Computed values

## gas-phase EI fragmentation MoO(NH2) + e⁻ → [Mo(NH2)]⁺ + O + 2e⁻
ωB97M-V//ωB97X-D3(BJ) results
remark: not checked against measurements
reaction threshold energy from thermochemistry at 0 K: 13.17 eV

## reaction Bi(NH2)2(g) + e⁻ → Bi(NH2)⁺(g) + NH2⁻(g) + e⁻
ωB97M-V//ωB97X-D3(BJ) results
remark: not checked against measurements
reaction threshold energy from thermochemistry at 0 K: 8.63 eV

## the gas-phase dissociative ionization e⁻ + CHClBrI → CHBrI + Cl⁺ + 2 e⁻
ωB97M-V//ωB97X-D3(BJ) results
reaction threshold energy from thermochemistry at 0 K: 16.17 eV

## polar dissociation of an isolated RuFCl3 molecule to RuFCl2⁺ and Cl⁻ by electron impact
PBE0-D3(BJ)//ωB97X-D3(BJ) results
remark: not checked against measurements; a ground state's spin is unsure
reaction threshold energy from thermochemistry at 0 K: 8.60 eV

## the gas-phase dissociative ionization e⁻ + CHF2CHF → C2HF3 + H⁺ + 2 e⁻, parent molecule: 1,2,2-trifluoroethyl radical
r2SCAN-D4//ωB97X-D3(BJ) results
remark: not checked against measurements
reaction threshold energy from thermochemistry at 0 K: 15.57 eV

## loss of Cl⁻ from SiCl2I on gas-phase electron attachment to leave neutral SiClI
r2SCAN-D4//ωB97X-D3(BJ) results
remark: not checked against measurements
reaction threshold energy from thermochemistry at 0 K: -0.40 eV

## polar dissociation of an isolated GaCl(NH2) molecule to Ga(NH2)⁺ and Cl⁻ by electron impact
r2SCAN-D4//ωB97X-D3(BJ) results
remark: not checked against measurements
reaction threshold energy from thermochemistry at 0 K: 7.60 eV

## the gas-phase dissociative ionization e⁻ + HfCl4(NCMe) → HfCl4⁺ + MeCN + 2 e⁻, NCMe: acetonitrile
PBE0-D3(BJ)//ωB97X-D3(BJ) results
remark: not checked against measurements
reaction threshold energy from thermochemistry at 0 K: 11.96 eV

## the gas-phase dissociative electron attachment e⁻ + PH2(OSiMe3) → PH(OSiMe3) + H⁻
r2SCAN-D4//ωB97X-D3(BJ) results
remark: not checked against measurements
reaction threshold energy from thermochemistry at 0 K: 2.42 eV

## CF3⁺ + CHF + 2e⁻ channel in electron ionization of gas-phase CF3CHF, parent molecule: 1,2,2,2-tetrafluoroethyl radical
PBE0-D3(BJ)//ωB97X-D3(BJ) results
remark: not checked against measurements
reaction threshold energy from thermochemistry at 0 K: 13.15 eV

## gas-phase dissociative electron attachment e⁻ + PH2(SiMe3) → PH2⁻ + SiMe3
B2GP-PLYP-D3(BJ)//ωB97X-D3(BJ) results
remark: not checked against measurements
reaction threshold energy from thermochemistry at 0 K: 2.06 eV

## polar dissociation of an isolated CF3I molecule to CF2I⁺ and F⁻ by electron impact
ωB97M-V//ωB97X-D3(BJ) results
remark: not checked against measurements
reaction threshold energy from thermochemistry at 0 K: 9.86 eV

## gas-phase dissociative ionization e⁻ + PH2(NEt2) → PH2 + NEt2⁺ (rearranged) + 2 e⁻
B2GP-PLYP-D3(BJ)//ωB97X-D3(BJ) results
remark: not checked against measurements
reaction threshold energy from thermochemistry at 0 K: 7.77 eV

## reaction RuF2Cl(g) + e⁻ → RuFCl⁻(g) + F(g)
PBE0-D3(BJ)//ωB97X-D3(BJ) results
remark: not checked against measurements
reaction threshold energy from thermochemistry at 0 K: 1.23 eV

## gas-phase dissociative electron attachment e⁻ + Nb(NtBu)Cl3 → Nb(NtBu)Cl2 + Cl⁻
B2GP-PLYP-D3(BJ)//ωB97X-D3(BJ) results
remark: not checked against measurements
reaction threshold energy from thermochemistry at 0 K: 1.19 eV

## the gas-phase ion-pair formation e⁻ + CH3CO → CO⁺ + CH3⁻ + e⁻, parent molecule: acetyl radical
PBE0-D3(BJ)//ωB97X-D3(BJ) results
remark: not checked against measurements
reaction threshold energy from thermochemistry at 0 K: 14.82 eV

## gas-phase dissociative ionization e⁻ + AcOEt → CH3CHOC(O)CH3 + H⁺ + 2 e⁻, parent molecule: ethyl acetate
r2SCAN-D4//ωB97X-D3(BJ) results
reaction threshold energy from thermochemistry at 0 K: 17.47 eV

## gas-phase dissociative ionization e⁻ + Sn(iPr)(NMe2) → Sn(iPr) + NMe2⁺ + 2 e⁻
ωB97M-V//ωB97X-D3(BJ) results
remark: not checked against measurements; a ground state's spin is unsure; the ion is taken intact, though it has a lower isomer
reaction threshold energy from thermochemistry at 0 K: 11.51 eV

## gas-phase dissociative ionization e⁻ + Ni(MeCp)F → Ni(MeCp) + F⁺ + 2 e⁻
r2SCAN-D4//ωB97X-D3(BJ) results
remark: not checked against measurements
reaction threshold energy from thermochemistry at 0 K: 23.12 eV

## gas-phase ion-pair formation e⁻ + SbH2(OEt) → SbH(OEt)⁺ + H⁻ + e⁻
B2GP-PLYP-D3(BJ)//ωB97X-D3(BJ) results
remark: not checked against measurements
reaction threshold energy from thermochemistry at 0 K: 9.67 eV

## gas-phase dissociative ionization e⁻ + NbMe → Nb + CH3⁺ + 2 e⁻
r2SCAN-D4//ωB97X-D3(BJ) results
remark: not checked against measurements
reaction threshold energy from thermochemistry at 0 K: 12.52 eV

## gas-phase dissociative electron attachment e⁻ + c-C4HF7 → c-C4F7 + H⁻, parent molecule: heptafluorocyclobutane
PBE0-D3(BJ)//ωB97X-D3(BJ) results
remark: not checked against measurements
reaction threshold energy from thermochemistry at 0 K: 3.41 eV

## the gas-phase dissociative ionization e⁻ + Hdmae → (CH3)2NCHCH2OH⁺ + H + 2 e⁻, parent molecule: 2-dimethylaminoethanol
CCSD(T)//ωB97X-D3(BJ) results
reaction threshold energy from thermochemistry at 0 K: 9.23 eV

## dissociative (e,2e) ionization of gas-phase AlH3(C2H4) to C2H4⁺ and neutral AlH3
B2GP-PLYP-D3(BJ)//ωB97X-D3(BJ) results
remark: not checked against measurements
reaction threshold energy from thermochemistry at 0 K: 10.68 eV